Calculated properties

[HSE06+BSE] PbCdF₆ (space group R3̄, No. 148), in the ZnPbF₆ lattice: E_b (lowest direct exciton) = 1.164 eV, BSE refractive index at 589 nm = 1.734
[HSE06+BSE] CdSrCs₂Cl₆ (space group Fm3̄m, No. 225): E_b (lowest direct exciton) = 0.931 eV, BSE refractive index at 589 nm = 1.808